DFT-r2SCAN predicts that polar orthorhombic (Pca21) Hf0.5Zr0.5O2 ((001) film at -2% biaxial strain, one quasi-random Hf16Zr16O64 cell, single domain, axis 1 the long one and 3 along the polarization as counted from fluorite) (remark: not checked against measurements) has an out-of-plane d<sub>33</sub>,f of a substrate-clamped film of -1.66 pm/V.
DFT-PBEsol predicts that HfO<sub>2</sub>:Gd (Pca2₁, 6.25% cation-site substitution, 1.56% of O sites vacant for charge balance) ((001) film at +1% biaxial strain, one quasi-random Hf30Gd2O63 cell, single domain, axis 1 the long one and 3 along the polarization as counted from fluorite) (remark: not checked against measurements) has an out-of-plane d<sub>33</sub>,f of a substrate-clamped film of -4.54 pm/V.
r2SCAN+rVV10 gives Hf<sub>0.5</sub>Zr<sub>0.5</sub>O<sub>2</sub>:Sc (Pca2₁, 6.25% cation-site substitution, 1.56% of O sites vacant for charge balance) ((001) film at +2% biaxial strain, one quasi-random Hf15Zr15Sc2O63 cell, single domain, axis 1 the long one and 3 along the polarization as counted from fluorite) (remark: not checked against measurements) an out-of-plane d<sub>33</sub>,f of a substrate-clamped film of -5.42 pm/V.
DFT-PBEsol predicts that polar orthorhombic (Pca21) Hf0.5Zr0.5O2 with Sn on 6.25% of the cation sites ((001) film at +2% biaxial strain, one quasi-random Hf15Zr15Sn2O64 cell, single domain, axis 1 the long one and 3 along the polarization as counted from fluorite) (remark: not checked against measurements) has an out-of-plane d<sub>33</sub>,f of a substrate-clamped film of -6.98 pm/V.
r2SCAN+rVV10 gives polar orthorhombic (Pca21) Hf0.5Zr0.5O2 with uncompensated vacancies on 3.12% of the O sites ((001) film at +2% biaxial strain, one quasi-random Hf16Zr16O62 cell, single domain, axis 1 the long one and 3 along the polarization as counted from fluorite) (remark: not checked against measurements) an out-of-plane d<sub>33</sub>,f of a substrate-clamped film of -7.77 pm/V.
DFT-r2SCAN gives ZrO<sub>2</sub>:Ba (Pca2₁, 3.12% cation-site substitution, 1.56% of O sites vacant for charge balance) ((111) film at 0% biaxial strain, one quasi-random Zr31BaO63 cell, single domain, axis 1 the long one and 3 along the polarization as counted from fluorite) (remark: not checked against measurements) an out-of-plane d<sub>33</sub>,f of a substrate-clamped film of -3.17 pm/V.
r2SCAN+rVV10 predicts that polar orthorhombic (Pca21) Hf0.5Zr0.5O2 with Ba on 3.12% of the cation sites and compensating vacancies on 1.56% of the O sites ((001) film at -1% biaxial strain, one quasi-random Zr16Hf15BaO63 cell, single domain, axis 1 the long one and 3 along the polarization as counted from fluorite) (remark: not checked against measurements) has an out-of-plane d<sub>33</sub>,f of a substrate-clamped film of -3.34 pm/V.
DFT (LDA) gives the polar Pca2₁ phase of ZrO<sub>2</sub> with 6.25 cat.% La and 6.25 cat.% Ta ((001) film at -2% biaxial strain, one quasi-random Zr28La2Ta2O64 cell, single domain, axis 1 the long one and 3 along the polarization as counted from fluorite) (remark: not checked against measurements) an out-of-plane d<sub>33</sub>,f of a substrate-clamped film of -4.12 pm/V.
DFT (LDA) gives wurtzite AlN co-doped with Ca (8.33% of cation sites) and Si (8.33% of cation sites) ((0001) film at 0% biaxial strain, one quasi-random Al40Ca4Si4N48 cell, single domain) (remark: the same calculation in r2SCAN+rVV10 missed its lab check) an out-of-plane d<sub>33</sub>,f of a substrate-clamped film of 5.19 pm/V.
DFT (LDA) gives polar orthorhombic ZrO<sub>2</sub> with Ge substituting for 6.25% of the cations ((111) film at +1% biaxial strain, one quasi-random Zr30Ge2O64 cell, single domain, axis 1 the long one and 3 along the polarization as counted from fluorite) (remark: not checked against measurements) an out-of-plane d<sub>33</sub>,f of a substrate-clamped film of -1.04 pm/V.
DFT (LDA) gives the polar Pca2₁ phase of Hf<sub>0.5</sub>Zr<sub>0.5</sub>O<sub>2</sub> with 12.5 cat.% Ga and 12.5 cat.% Nb (stress-free, one quasi-random Hf12Zr12Ga4Nb4O64 cell, single domain, axis 1 the long one and 3 along the polarization as counted from fluorite) (remark: not checked against measurements; functionals disagree widely) a d<sub>33,f</sub> with in-plane substrate clamping, along c of -5.01 pm/V.
DFT-r2SCAN predicts that wurtzite GaN with In on 8.33% of the cation sites ((0001) film at 0% biaxial strain, one quasi-random Ga44In4N48 cell, single domain) (remark: the same calculation in r2SCAN+rVV10 missed its lab check) has an out-of-plane d<sub>33</sub>,f of a substrate-clamped film of 2.06 pm/V.
DFT-PBEsol gives wurtzite GaN with Ca on 16.7% of the cation sites and Ti on 16.7% of the cation sites ((0001) film at +2% biaxial strain, one quasi-random Ga32Ca8Ti8N48 cell, single domain) (remark: the same calculation in r2SCAN+rVV10 missed its lab check) an out-of-plane d<sub>33</sub>,f of a substrate-clamped film of 7.74 pm/V.
DFT-HSE06 gives Al,Si-codoped polar orthorhombic (Pca2_1) HfO<sub>2</sub> with Al on 12.5% and Si on 6.25% of the cation sites and compensating vacancies on 3.12% of the O sites (stress-free, one quasi-random Hf26Al4Si2O62 cell, single domain, axis 1 the long one and 3 along the polarization as counted from fluorite) (remark: not checked against measurements; the polar phase is strongly distorted) a d<sub>33,f</sub> with in-plane substrate clamping, along c of -4.46 pm/V.
r2SCAN+rVV10 gives wurtzite Al<sub>0.75</sub>Sc<sub>0.25</sub>N with 16.7% Ga on the cation sublattice ((0001) film at +1% biaxial strain, one quasi-random Al28Sc12Ga8N48 cell, single domain) (remark: this method missed its lab check) an out-of-plane d<sub>33</sub>,f of a substrate-clamped film of 9.77 pm/V.
DFT-PBEsol gives wurtzite GaN with 33.3% In on the cation sublattice ((0001) film at -1% biaxial strain, one quasi-random Ga32In16N48 cell, single domain) (remark: the same calculation in r2SCAN+rVV10 missed its lab check) an out-of-plane d<sub>33</sub>,f of a substrate-clamped film of 2.38 pm/V.